First-principles data

- (110)-oriented TiCo2Al surface [P4/mmm], 6.2 Å film: vdW-DF-cx D(E) averaged from about 0.2 eV below to about 0.2 eV above E_F 0.578 states/eV per atom
- (110)-oriented RuRhAl2 surface [P4/mmm], 8.4 Å film: PBE D(E) averaged from about 0.2 eV below to about 0.2 eV above E_F 0.628 states/eV per atom
- TaW [Cmme], (010) surface, 4.6 Å film: PBEsol D(E) averaged from about 0.2 eV below to about 0.2 eV above E_F 1.273 states/eV per atom
- PdNi4 [R-3m]: PBE D(E) averaged from about 0.2 eV below to about 0.2 eV above E_F 1.666 states/eV per atom, spin polarization ratio near the Fermi energy -77.35 %, largest on-site spin moment 0.759 μB
- (110)-oriented Nb2Mo3 surface [I4/mmm], 9.0 Å film: r2SCAN D(E) averaged from about 0.2 eV below to about 0.2 eV above E_F 0.722 states/eV per atom
- TaVP2 [Imm2], (100) surface, 8.0 Å film: PBE D(E) averaged from about 0.2 eV below to about 0.2 eV above E_F 0.827 states/eV per atom
- Pt2STe [R3m], sheet, 1 layer: PBE+D3(BJ) D(E) averaged from about 0.2 eV below to about 0.2 eV above E_F 0.544 states/eV per atom
- TiCo [Pm-3m], (110) surface, 16.6 Å film: LDA (remark: doubtful) D(E) averaged from about 0.2 eV below to about 0.2 eV above E_F 1.134 states/eV per atom